Calculated properties

r2SCAN+D3(BJ)-ATM predicts that KRhSe2 (space group P-3m1) has a harmonic average of the effective mass of holes over crystal directions of 1.421 m_e. WC gives Ba2ZnCd (space group P4/mmm) an enthalpy of formation of -0.2 eV atom⁻¹.